Ba2PdSn2 [C2/m, No. 12] by r²SCAN => compression modulus 37 GPa
CsCuUSe3 [Cmcm, No. 63] by r2SCAN+rVV10 shifted to the HSE06 gap => n(0) 2.40, high-frequency dielectric constant ε∞ 5.74, n(589 nm) 2.64, long-wavelength birefringence 0.330, optical birefringence at 589 nm 0.600, photon energy hν at the 1 per micron onset of direct absorption 2.34 eV
MgMnPt4Ga2 [C2/m] by r²SCAN => distance between the nearest manganese and platinum atoms 2.67 Å, distance between the nearest platinum and gallium atoms 2.67 Å, distance between the nearest magnesium and platinum atoms 2.70 Å
YScMg2Au4 [R-3m] by r²SCAN => DOS at EF with SOC 0.48 per eV per atom
Ba3PuO6 [P21/c, No. 14] by r²SCAN => energy offset ΔE to the next same-spin valence band 0.00 eV
Rb3La2BiSe6 [C2/m, No. 12] by r2SCAN shifted to the HSE06 gap+SOC => n(0) 2.46, high-frequency dielectric constant ε∞ 6.05, n(589 nm) 2.75, long-wavelength birefringence 0.182, optical birefringence at 589 nm 0.288, νd 4.4
PbCuNiF6 [C2/c, No. 15] by r2SCAN+U => total magnetic moment per atom 0.0 μB/atom
KNaTeO3·3H2O [P31c, No. 159] by r²SCAN => compression modulus 29 GPa
YVCo2Sb2 [Pmn21] by r²SCAN => total magnetic moment per atom 0.0 μB/atom
Y3MgRu2 [P4/mmm, No. 123] by r²SCAN => unscreened Drude ħω_p 4.43 eV, energy of the lowest-lying plasmon 11.49 eV, localized surface plasmon resonance quality factor −ε1/ε2 at 633 nm 0.11, solar absorptance of an opaque sample 42 %, visible light transmission (VLT) through a 10 nm film 32 %, hyperbolic bandwidth 0.00 eV
C15 EuIr2 by r²SCAN => Fermi-level density of states 1.42 per eV per atom
Zr3FeN [Cmcm] by r²SCAN => ⟨μ_spin(Fe)⟩ including induced moments 1.24 μB